Simulation summary

According to r2SCAN+rVV10, an O vacancy near the interface of SiO2 on relaxed Si0.25Ge0.75(001) (0.1 Å into the Si0.25Ge0.75 from interface 1, total charge 0, reaction: Si-Si + HF → Si-F + H-Si) (remark: one path at one site in one model; an end point may not be fully relaxed; the path dips below its end; not checked against measurements) has a reverse barrier of 1.72 eV. At the HSE06//r2SCAN+rVV10 level, the reaction F(g) → F(surface) on Si(111), each top Si atom capped by one F, after adsorption of 1.7 F nm⁻² (1.15 nm² cell) (remark: r2SCAN+rVV10 missed its lab check on metals; a rebuilt layer, which a real surface needn't reach) shows a mean reaction energy (from zero up to this coverage) of -3.95 eV. According to HISS, P on C's site next to Sc on Si's site in 4H-SiC [P63mc] (on the quasi-cubic site of C and the quasi-cubic site of Si, net spin 1 μB at charge +1 and 0 μB at charge 0) has a mass-weighted displacement ΔQ between the charge states (+1/0) of 0.98 amu^½ Å and a largest displacement of an atom between the charge states (+1/0) of 0.11 Å. At the r2SCAN+rVV10 level, a C atom (in CH3; bonded to 3 H, and to C of the surface) of reacted AlMe3 (split into C2H6Al (on O) and C2H6 (with CH3 from the slab, with no bond to the surface)) on α-cristobalite SiO<sub>2</sub>(101) slab carrying 4.9 OCH<sub>3</sub> per nm² of surface (coverage 0.61 per nm²) (remark: other products may be lower) shows a bond length C-H of 1.09 Å, a bond length C-C (to the surface) of 1.52 Å and a height above the adsorbate-free surface's top heavy atom of 0.9 Å. According to r2SCAN ΔSCF, La on Al's site next to a vacancy of O in alpha-Al2O3 [R-3c] (charge +2, atom: O with 5 Al at 1.90 to 2.21 Å, 2.0 Å from the defect) (remark: such values missed their lab check) has a core-level O 1s binding-energy shift (relative to the perfect crystal) of 1.22 eV, an initial-state part of the O 1s shift (relative to the perfect crystal) of 1.39 eV and a final-state (screening) part of the O 1s shift (relative to the perfect crystal) of -0.17 eV. According to r2SCAN, an In atom (bonded to 5 O; 3.89 Å from the defect) at an O vacancy (charge 0; the missing O was bonded to 2 Ga and 1 Zn; nearest metals Ga at 1.6 Å, Ga at 1.7 Å, Zn at 2.7 Å, Ga at 3.4 Å and Zn at 3.5 Å) in amorphous InGaZnO_x (In/Ga/Zn molar ratio 2/3/1) (remark: such values missed their lab check, which had only other elements; a learned potential made the glass; the sign means little, as η is near 1) has a quadrupole coupling C_Q of ¹¹⁵In of 113 MHz and a field-gradient asymmetry η of 0.96. According to PBEsol on rescaled r2SCAN geometries, a free-standing 0.45 nm thick (100) film of TaC [Fm-3m] (2 atomic layers, 300 K, current along [001]) (remark: not checked against measurements) has a ballistic conductance per width (Fermi level shifted by -0.2 eV) of 5.29 G₀/nm, a ballistic conductance per width (Fermi level shifted by -0.1 eV) of 5.39 G₀/nm, a ballistic conductance per width (Fermi level shifted by +0.1 eV) of 6.05 G₀/nm and a ballistic conductance per width (Fermi level shifted by +0.2 eV) of 6.07 G₀/nm. According to HSE06 ΔSCF on r2SCAN+rVV10 geometries, a surface Y atom (bonded to 5 O, and to Cl of the adsorbate; 1.1 Å below the adsorbate-free surface's top heavy atom; Y-O 2.17 to 2.31 Å, Y-adsorbate Cl 2.74 Å; one of 4 alike) beside reacted HfCl4 (split into Cl3Hf (on O and Y) and Cl (on Y)) on pristine bixbyite-type Y<sub>2</sub>O<sub>3</sub>(111) (coverage 0.52 per nm²) (remark: its lab check passed, but had no case like this; other products may be lower; less sure for a transition metal in a compound) has a core-level Y 3d5/2 binding-energy shift (relative to the substrate's own line) of 0.14 eV. According to HISS, a Sc<sub>Hf</sub> center in HfZrO<sub>4</sub> [Pc] (net spin 2 μB at charge +1 and 1 μB at charge 0) (remark: the same atoms are lower as another defect; such values missed their lab check) has a relaxation energy (charge +1, from the geometry of charge 0) of 1.35 eV, a Huang Rhys factor (charge +1, from the geometry of charge 0) of 34, an effective phonon energy (charge +1, along the +1/0 configuration coordinate) of 35 meV, a relaxation energy (charge 0, from the geometry of charge +1) of 1.43 eV, a Huang Rhys factor (charge 0, from the geometry of charge +1) of 34 and an effective phonon energy (charge 0, along the +1/0 configuration coordinate) of 38 meV. According to r2SCAN+rVV10, a free-standing (011) film of 8 cation layers cut from polar orthorhombic (Pca21) HfO2 (polar axis c, bare) (remark: not checked against measurements; it may have no barrier to the lower form; only metastable) has a spacing between cation layers 7 and 8 (counted from the polarization's positive face) of 1.459 Å. At the PBEsol level, the 8-formula-unit KTaO<sub>3</sub> perovskite supercell with 2 Na substituted for K (one quasi-random cell, stress-free, space group P4/mmm, pseudocubic axes a ≤ b ≤ c, single domain at 0 K and fixed strain) (remark: the same calculation in r2SCAN+rVV10 missed its lab check; the soft mode is very sensitive to the pseudopotentials) shows a permittivity between fields of ±1 MV/cm (along c) of 170, a polarization induced by 1 MV/cm (along c) of 14.93 μC/cm² and an energy density stored at 1 MV/cm (along c) of 5.17 J/cm³. At the HSE06 + one-dimensional multiphonon theory level, a C<sub>O</sub> center in cassiterite (SnO<sub>2</sub>) (net spin 1 μB at charge +3 and 0 μB at charge +2) (remark: it has rearranged away from the named sites; the same atoms are lower as another defect; one vibration describes it poorly; from an extrapolated curve; other routes probably dominate; such values missed their lab check badly, and real capture can be far faster) shows a direct multiphonon capture cross-section at 300 K (electron capture at charge +3) of 5.3e-19 cm², a direct multiphonon capture cross-section at 450 K (electron capture at charge +3) of 3.3e-17 cm², a direct multiphonon capture coefficient at 300 K (electron capture at charge +3) of 1.3e-11 cm³/s and an activation energy of the capture cross-section near 300 K (electron capture at charge +3) of 0.33 eV. At the r2SCAN level, an In atom (bonded to 6 O; 3.41 Å from the defect) at an O vacancy holding two H (charge +2; as one H on metal and a hydroxyl; the missing O was bonded to 2 Ga and 1 Zn; nearest metals Ga at 1.9 Å, Ga at 2.2 Å, Zn at 2.6 Å, Ga at 3.0 Å and Ga at 3.6 Å) in amorphous InGaZnO_x (In/Ga/Zn molar ratio 1/4/1) (remark: such values missed their lab check, which had only other elements; a learned potential made the glass) shows a quadrupole coupling C_Q of ¹¹⁵In of 202 MHz and a field-gradient asymmetry η of 0.65. According to rev-vdW-DF2, the splitting of surface-bound SiH<sub>3</sub>Cl into surface-bound SiH<sub>2</sub>Cl and one hydrogen adatom on the Si termination of C54-TiSi<sub>2</sub>(111) precovered with N(CH<sub>3</sub>)<sub>2</sub> at an areal density of 3.7 nm⁻² (1.36 nm² cell) (remark: this method missed its lab check on clean surfaces' barriers; an adsorbed state may be short-lived; it may split as it lands; no saddle, as the path falls straight to the products) has an energy of the proposed path's top above the adsorbed reactant of 0.10 eV. According to HSE06, the V<sub>Ga</sub>–F<sub>O</sub> complex in beta-Ga<sub>2</sub>O<sub>3</sub> (on the Ga site with 4 O neighbours at a mean 1.84 Å and the O site with 3 Ga neighbours at a mean 1.91 Å, net spin 3 μB at charge +1 and 2 μB at charge 0, in a metastable form at charge +1) (remark: such energies were too low in their lab check) has a vertical emission energy if radiative (electron capture at charge +1) of 2.31 eV. According to RPBE on r2SCAN geometries, vacancy-mediated La diffusion in MoC [P-6m2] (on Mo's site, paired with a vacancy of Mo) (remark: the same calculation in r2SCAN missed its lab check) has an activation energy of diffusion at a fixed vacancy concentration of 1.51 eV. According to HSE06, O-on-As defect near the interface of Al<sub>2</sub>O<sub>3</sub> on an As-terminated In<sub>0.5</sub>Ga<sub>0.5</sub>As(001) substrate (9.4 Å into the In0.5Ga0.5As from interface 2, the lower As-terminated (001) face of In0.5Ga0.5As against Al2O3, at a site bonded to 2 Ga + 2 In) (remark: one site in one model) has a net spin moment (charge state -1) of 0.00 μB, a length of the O atom's shortest bond, to Ga (charge state -1) of 1.880 Å and an intrinsic atomic orbital (IAO) charge of the O atom (charge state -1) of -0.80 e. At the HSE06 on r2SCAN+rVV10 geometries level, a parallel bilayer of Bi2Te3 in AbCaB AbCaB stacking (sites lettered from the bottom, anions in capitals) (remark: not checked against measurements) shows a calculated band gap of 1.18 eV. At the optB86b-vdW on r2SCAN geometries level, an Os<sub>N</sub> center in Ta<sub>5</sub>N<sub>6</sub> [P6<sub>3</sub>/mcm] (remark: not checked against measurements) shows a solution energy (against bulk Os and N2) of 5.54 eV. At the RPBE//rev-vdW-DF2 level, SiH<sub>2</sub>I<sub>2</sub>(ads) → SiHI<sub>2</sub>(ads) + H(ads) on Si-terminated Mo<sub>3</sub>Si(110), CO-precovered at 3.0 nm⁻² (1.35 nm² cell) (remark: it may split as it lands) shows an activation barrier from the adsorbed reactant of 0.12 eV. At the ωB97M-V/SMD//B3LYP-D4 level, the third transition state in the aqueous cleavage of the Sc-O bond of Sc(OH)2(H2O)-OSi(OH)3 (a cluster model of a silicate of Sc) by HF with H3O⁺ (3 further explicit waters, etchant at 1 mol/L, its parts already together, a path on which the metal first binds the new group; at this point: Sc-O breaks) shows a Sc-O Wiberg bond order (bond to the leaving group) of 0.12, an intrinsic atomic orbital charge on the central Sc of 1.43 e and an intrinsic atomic orbital charge on the leaving O of -0.88 e. According to HSE06, C on O's site next to Sc on Zr's site in monoclinic ZrO2 [P21/c] (charge +1, spin 1, on the O site with 3 Zr at a mean 2.09 Å, about C1 symmetry, nucleus: Zr with 6 O at 2.04 to 2.33 Å and 1 C at 2.46 Å, 2.46 Å from the atom with the most spin) (remark: the isotropic part lacks core polarization) has an axial ⁹¹Zr hyperfine coupling b (A∥ = a + 2b) of -5.34 MHz. According to r2SCAN+rVV10, an Ag<sub>As</sub> center in alpha-As<sub>2</sub>Te<sub>3</sub> [C2/m] (on the 4i site with 6 Te neighbours at a mean 2.87 Å) (remark: the spin is unsure) has a unpaired electrons (charge -1) of 1 and a unpaired electrons (charge -2) of 0.0. At the r2SCAN level, a Pd<sub>Al</sub> center in CuAu-ordered GaAlAs<sub>2</sub> [P-4m2] (an ordered alloy) (remark: the spin is unsure) shows a unpaired electrons (charge -2) of 1 and a local moment on the Pd atom (charge -2, in its PAW sphere) of 0.35 μB. According to HSE06, an Ir<sub>i</sub> center in zinc blende GaAs (charge +2, spin 1/2, about Cs symmetry, nucleus: As with 1 Ir at 2.44 Å and 3 Ga at 2.48 Å, 2.44 Å from the atom with the most spin) (remark: the isotropic part lacks core polarization; in a test radical the isotropic part was over 25% off the all-electron value) has a principal ⁷⁵As hyperfine value (smallest in size) of 83.3 MHz, a principal ⁷⁵As hyperfine value (middle in size) of 89.0 MHz and a principal ⁷⁵As hyperfine value (largest in size) of 212 MHz. At the r2SCAN+rVV10 level, Pca2₁ Hf<sub>0.5</sub>Zr<sub>0.5</sub>O<sub>2</sub> with 6.25% Sn on the cation sites ((001) film at 0% biaxial strain, one quasi-random Hf15Zr15Sn2O64 cell, uniform polarization reversal through the tetragonal structure) shows a volume per cation site (at the transition state) of 33.61 Å³ and a calculated band gap (at the transition state) of 4.60 eV. At the LC-ωPBE-D3(BJ)/SMD//B3LYP-D4 level, the H<sub>3</sub>PO<sub>4</sub>-assisted Si-O hydrolysis step in aqueous etching of SiO<sub>2</sub> (modeled by the SiF<sub>3</sub>-OSiF<sub>3</sub> cluster) (3 further explicit waters, etchant at 1 mol/L, associative path) (remark: this method missed its lab check) shows a Gibbs energy barrier at 25 °C (largest rise from the reactants or any minimum reached first) of 34.7 kJ/mol and a log10 of the Eyring rate per bond in s⁻¹ (25 °C, 1 mol/L of etchant) of 6.7. At the HISS level, N on O's site near the interface of monoclinic HfO2(001) on amorphous SiO2 (0.5 Å into the monoclinic HfO2 from interface 2, at a site bonded to 2 Hf + 1 Si) (remark: one site in one model; shallow levels aren't counted) shows a stable charge with the Fermi level at the VBM of monoclinic HfO2 of 2 e and a stable charge with the Fermi level at the CBM of monoclinic HfO2 of -1 e. According to DLPNO-CCSD(T)/CBS//B3LYP-D4 plus ωB97M-V/SMD solvation, the aqueous cleavage of the Si-H bond of SiF3-H by NH2O⁻ (3 further explicit waters, etchant at 1 mol/L, associative path) (remark: this method missed its lab check) has a Gibbs energy of the fourth transition state relative to the separated reactants (Si-H breaks and H transfer, 25 °C) of -24.3 kJ/mol and a Gibbs energy of the product complex relative to the separated reactants (25 °C) of -153.7 kJ/mol. At the LAK on r2SCAN geometries level, InAlP2 (P-4m2) with Cd on 12.5% of the In sites (1.4×10²¹ cm⁻³) (ordered alloy, periodic array of neutral dopants, at the undoped r2SCAN lattice, no spin-orbit coupling) (remark: not checked against measurements) shows a shift on doping of the lowest level into which the valence band edge splits of -0.442 eV, a spectral weight of the lowest level into which the valence band edge splits of 9 %, a shift on doping of the second-lowest level into which the valence band edge splits of 0.166 eV and a spectral weight of the second-lowest level into which the valence band edge splits of 90 %. According to r2SCAN, hafnium interstitial in amorphous TiB<sub>2</sub> (relaxed from the largest voids, mean over sites) (remark: not checked against measurements; a learned potential made the glass; the glass settled further at some sites) has a solution energy (against bulk Hf) of -1.12 eV. At the r2SCAN level, one extra Mg atom in a BPSG network with three B and two P to every 14 Si (charge +2, Fermi level at mid-gap, mean over cells' lowest sites) (remark: not checked against measurements; the glass is a bond-switching model) shows a solution energy (against bulk Mg) of -1.26 eV and a solution energy (against a free Mg atom) of -2.97 eV.